First-principles data

## Pd4Se7S [#156]
r2SCAN+rVV10 results
remark: doubtful: it includes the strain energy of another functional's geometry
E_mix (ref. PdSe2 and PdS2, both P-3m1): 2.162 meV per atom